{"compound": "tantalum iron nickel germanide Ta2FeNiGe2", "space_group": "No. 122", "method": "r2SCAN", "mass per unit volume [g/cm^3]": 11.23, "E_coh per atom [eV/atom]": 5.87}
{"compound": "Ge4 O13 V2", "space_group": "No. 5", "method": "r²SCAN+U", "mass per unit volume [g/cm^3]": 3.35, "formation energy with respect to competing phases [meV/atom]": 95}
{"compound": "vanadium tungsten gold carbide V2WAu2C2", "space_group": "No. 194", "method": "r2SCAN", "mass per unit volume [g/cm^3]": 13.12, "formation energy with respect to competing phases [meV/atom]": 148, "E_coh per atom [eV/atom]": 5.84, "DOS(E_F) [per eV per atom]": 0.45}
{"compound": "Ge3 O32 Rh1 Sb1 Sn11", "space_group": "No. 12", "method": "r2SCAN", "mass per unit volume [g/cm^3]": 6.83, "formation energy with respect to competing phases [meV/atom]": 37, "E_coh per atom [eV/atom]": 4.80}
{"compound": "BaAl2Si4S12", "space_group": "P4/mcc", "method": "r²SCAN+rVV10", "mass per unit volume [g/cm^3]": 2.29, "E_coh per atom [eV/atom]": 4.56}
{"compound": "KFe12Sn6 intermetallic", "space_group": "No. 162", "method": "r2SCAN", "mass per unit volume [g/cm^3]": 6.84, "formation energy with respect to competing phases [meV/atom]": 143, "E_coh per atom [eV/atom]": 3.92, "DOS(E_F) [per eV per atom]": 0.63}
{"compound": "SrBeBiH", "space_group": "P3m1", "method": "r2SCAN", "mass per unit volume [g/cm^3]": 6.29, "formation energy with respect to competing phases [meV/atom]": -8, "E_coh per atom [eV/atom]": 3.14}
{"compound": "Hf4In3C2", "space_group": "P63/mmc", "method": "r2SCAN", "mass per unit volume [g/cm^3]": 10.74, "formation energy with respect to competing phases [meV/atom]": 18, "E_coh per atom [eV/atom]": 6.03, "DOS(E_F) [per eV per atom]": 0.29}
{"compound": "N4 Si4 Zn1", "space_group": "No. 14", "method": "r2SCAN", "mass per unit volume [g/cm^3]": 3.13, "formation energy with respect to competing phases [meV/atom]": 261, "E_coh per atom [eV/atom]": 5.10}
{"compound": "molybdenum cobalt germanide Mo3CoGe8", "space_group": "No. 12", "method": "r2SCAN", "mass per unit volume [g/cm^3]": 8.60, "formation energy with respect to competing phases [meV/atom]": 177, "E_coh per atom [eV/atom]": 4.34, "DOS(E_F) [per eV per atom]": 0.28}
{"compound": "SnF4", "space_group": "I4/mmm", "expt.": "density 4.78 g/cm³ (292 K), cohesive energy 3.69 eV per atom (heats of formation)", "method": "r²SCAN+rVV10", "mass per unit volume [g/cm^3]": 5.09, "formation energy with respect to competing phases [meV/atom]": -534, "E_coh per atom [eV/atom]": 4.03}
{"compound": "strontium ruthenium oxide SrRu2O4", "space_group": "No. 11", "method": "r2SCAN", "mass per unit volume [g/cm^3]": 6.45, "formation energy with respect to competing phases [meV/atom]": 152, "E_coh per atom [eV/atom]": 5.25, "DOS(E_F) [per eV per atom]": 0.23}
{"compound": "strontium calcium nitride SrCa2N2", "space_group": "No. 73", "method": "r²SCAN+U", "mass per unit volume [g/cm^3]": 3.26, "formation energy with respect to competing phases [meV/atom]": 23}
{"compound": "hafnium indium boride Hf3InB5", "space_group": "No. 187", "method": "PBEsol", "mass per unit volume [g/cm^3]": 10.98, "formation energy with respect to competing phases [meV/atom]": 22, "DOS(E_F) [per eV per atom]": 0.26}
{"compound": "Mo8 Nb12 Pd7 S32 Sc2 Se8", "space_group": "No. 160", "method": "r2SCAN", "mass per unit volume [g/cm^3]": 5.62, "formation energy with respect to competing phases [meV/atom]": 52, "E_coh per atom [eV/atom]": 5.03, "DOS(E_F) [per eV per atom]": 0.28}
{"compound": "calcite-type AlBO3", "method": "r²SCAN+rVV10", "mass per unit volume [g/cm^3]": 3.62, "formation energy with respect to competing phases [meV/atom]": -21, "E_coh per atom [eV/atom]": 6.73}
{"compound": "tantalum niobium carbide TaNbC", "space_group": "No. 29", "method": "r2SCAN", "mass per unit volume [g/cm^3]": 11.38, "formation energy with respect to competing phases [meV/atom]": 43, "E_coh per atom [eV/atom]": 7.95, "DOS(E_F) [per eV per atom]": 0.33}
{"compound": "Ca2 O7 P2", "space_group": "No. 15", "expt.": "Ca2 O7 P2 (α, P21/c): density 2.947 g/cm³ (295.65 K)", "method": "r²SCAN+rVV10", "mass per unit volume [g/cm^3]": 2.97, "formation energy with respect to competing phases [meV/atom]": 29, "E_coh per atom [eV/atom]": 5.89}
{"compound": "hexagonal Ni3N", "expt.": "Ni3N (hexagonal, P6322): density 7.66 g/cm³", "method": "r2SCAN", "mass per unit volume [g/cm^3]": 8.22, "E_coh per atom [eV/atom]": 4.66, "DOS(E_F) [per eV per atom]": 0.528}
{"compound": "Sr3Zr4Zn10 intermetallic", "space_group": "No. 187", "method": "r²SCAN+rVV10", "mass per unit volume [g/cm^3]": 5.48, "formation energy with respect to competing phases [meV/atom]": 12, "E_coh per atom [eV/atom]": 3.05, "DOS(E_F) [per eV per atom]": 0.54}
{"compound": "AlF3", "space_group": "P21/m", "expt.": "AlF3 (R-3c): cohesive energy 5.3571 eV per atom (298.15 K, enthalpy of atomisation at 298 K); AlF3 (trigonal, R-3c): density 3.1 g/cm³", "method": "r2SCAN", "mass per unit volume [g/cm^3]": 2.70, "formation energy with respect to competing phases [meV/atom]": 21, "E_coh per atom [eV/atom]": 5.41}
{"compound": "Na2 O5 Si2", "space_group": "No. 56", "expt.": "Na2 O5 Si2 (natrosilite (β), P21/c): density 2.51 g/cm³ (calculated from X-ray cell)", "method": "r2SCAN", "mass per unit volume [g/cm^3]": 2.46, "formation energy with respect to competing phases [meV/atom]": 16, "E_coh per atom [eV/atom]": 5.57}
{"compound": "LuTa2B6", "space_group": "R-3m", "method": "r2SCAN", "mass per unit volume [g/cm^3]": 11.62, "formation energy with respect to competing phases [meV/atom]": 11, "E_coh per atom [eV/atom]": 7.19, "DOS(E_F) [per eV per atom]": 0.19}
{"compound": "ScInTe3", "space_group": "Pnma", "method": "r2SCAN", "mass per unit volume [g/cm^3]": 5.09, "E_coh per atom [eV/atom]": 3.60}
{"compound": "scandium thallium boride Sc9Tl2B16", "space_group": "No. 187", "method": "r2SCAN", "mass per unit volume [g/cm^3]": 5.24, "formation energy with respect to competing phases [meV/atom]": 29, "E_coh per atom [eV/atom]": 5.97, "DOS(E_F) [per eV per atom]": 0.38}
{"compound": "magnesium zinc oxide MgZn2O3", "space_group": "No. 36", "method": "r2SCAN", "mass per unit volume [g/cm^3]": 4.75, "formation energy with respect to competing phases [meV/atom]": 34, "E_coh per atom [eV/atom]": 4.23}
{"compound": "W2NiRu intermetallic", "space_group": "No. 139", "method": "r2SCAN", "mass per unit volume [g/cm^3]": 15.74, "formation energy with respect to competing phases [meV/atom]": 78, "E_coh per atom [eV/atom]": 6.68, "DOS(E_F) [per eV per atom]": 0.43}
{"compound": "CaNb2O6", "space_group": "P21/c", "expt.": "CaNb2O6 (Pbcn): density 4.72 g/cm³", "method": "r2SCAN", "mass per unit volume [g/cm^3]": 4.78, "E_coh per atom [eV/atom]": 6.66}
{"compound": "TmPt4In intermetallic", "space_group": "No. 216", "method": "r2SCAN", "mass per unit volume [g/cm^3]": 16.40, "formation energy with respect to competing phases [meV/atom]": 123, "DOS(E_F) [per eV per atom]": 0.59}
{"compound": "rubidium niobium oxide Rb4Nb9O16", "space_group": "No. 8", "method": "r2SCAN", "mass per unit volume [g/cm^3]": 5.78, "formation energy with respect to competing phases [meV/atom]": 45, "E_coh per atom [eV/atom]": 6.13, "DOS(E_F) [per eV per atom]": 0.14}
{"compound": "NaSc6Hf7N14", "space_group": "R-3", "method": "r2SCAN", "mass per unit volume [g/cm^3]": 8.93, "formation energy with respect to competing phases [meV/atom]": 10, "E_coh per atom [eV/atom]": 6.90, "DOS(E_F) [per eV per atom]": 0.19}
{"compound": "thallium zinc tantalum oxide Tl3Zn2Ta3O14", "space_group": "No. 166", "method": "r²SCAN+rVV10", "mass per unit volume [g/cm^3]": 9.20, "formation energy with respect to competing phases [meV/atom]": 61, "E_coh per atom [eV/atom]": 5.47}